r²SCAN run on SrKB5O9 (P21/c, No. 14) finished: energy above hull = 0.0 meV/atom, cohesive energy = 6.44 eV/atom, density = 2.85 g/cm³